Formula & Case & Method & Remark & Result \\
\hline
O-transfer step from adsorbed CH$_2$C(C)C(C)CH$_2$O to the Ru(0001) surface, CH$_2$C(C)C(C)CH$_2$O* → CH$_2$C(C)C(C)CH$_2$* + O* & - & harmonic transition-state theory on RPBE//rev-vdW-DF2 & - & log10 of the forward rate constant in s⁻¹ (200 °C) 8.6; log10 of the forward rate constant in s⁻¹ (300 °C) 9.4; log10 of the forward rate constant in s⁻¹ (400 °C) 10.0; log10 of the backward rate constant in s⁻¹ (300 °C, per site at unit coverages) -1.3 \\
surface reaction Zn(acac)(ads) → Zn(ads) + acac(ads) on Rh(111) & acac: acetylacetonate & harmonic transition-state theory on RPBE//rev-vdW-DF2 & - & log10 of the forward rate constant in s⁻¹ (200 °C) 6.3; log10 of the forward rate constant in s⁻¹ (300 °C) 7.3; log10 of the forward rate constant in s⁻¹ (400 °C) 8.1; log10 of the backward rate constant in s⁻¹ (300 °C, per site at unit coverages) 9.8 \\
loss of the last ligand from Al(N(CH$_3$)$_2$)* to form Al* and N(CH$_3$)$_2$* on Mo(111) & - & harmonic transition-state theory on r²SCAN+rVV10//rev-vdW-DF2 & the same calculation in rev-vdW-DF2 missed its lab check on barriers & log10 of the forward rate constant in s⁻¹ (200 °C) 8.4; log10 of the forward rate constant in s⁻¹ (300 °C) 9.3; log10 of the forward rate constant in s⁻¹ (400 °C) 9.9; log10 of the backward rate constant in s⁻¹ (300 °C, per site at unit coverages) 7.4 \\
the reaction CHCH(CH)O* + O* → CHCH(C)O* + OH* on Ir(211) & - & harmonic transition-state theory on optB88-vdW//rev-vdW-DF2 & the same calculation in rev-vdW-DF2 missed its lab check on barriers & log10 of the forward rate constant in s⁻¹ (200 °C, per site at unit coverages) -4.2; log10 of the forward rate constant in s⁻¹ (300 °C, per site at unit coverages) -1.2; log10 of the forward rate constant in s⁻¹ (400 °C, per site at unit coverages) 0.9; log10 of the backward rate constant in s⁻¹ (300 °C, per site at unit coverages) 1.1 \\